Calculated properties

Crystal & Case & Functional & Height gained by the nitrogen atom after 49.71 fs [angstrom] & Height gained by the nitrogen atom after 64.56 fs [angstrom] & Height gained by the nitrogen atom after 76.51 fs [angstrom] & Height gained by the nitrogen atom after 90.89 fs [angstrom] \\
\hline
GaN(0001) with θ(Cl) = 3/4 ML, 1 ML being one per top Ga & recoil ejection of N from the surface, 12.44 eV N recoil perpendicular to and away from the surface, site 2.76 Å below the outermost atom, 4 N–Ga surface bonds, cell area 1.05 nm², 0 K, one run & r²SCAN molecular dynamics & 3.56 & 4.08 & 4.51 & 5.02 \\